Simulation summary

## orthorhombic La2Rh2Ga in Cmce, No. 64
DFT (r2SCAN) results
plasma frequency: 3.15 eV
rms Fermi velocity: 3.12 ×10⁵ m/s
resistivity times mean free path: 16.6 ×10⁻¹⁶ Ω m²
lowest plasma frequency: 2.75 eV
highest plasma frequency: 3.54 eV
resistivity times mean free path along best axis: 13.6 ×10⁻¹⁶ Ω m²

## orthorhombic ZnGaON in Pca2_1, No. 29
DFT (r2SCAN) results
electrons per atom (filled shells, Zn 3d): 9.9
band centre from the valence band top (filled shells, Zn 3d): -5.04 eV
electrons per atom (filled shells, Ga 4s): 0.7
band centre from the valence band top (filled shells, Ga 4s): -6.93 eV
electrons per atom (filled shells, Ga 4p): 0.9
band centre from the valence band top (filled shells, Ga 4p): -3.60 eV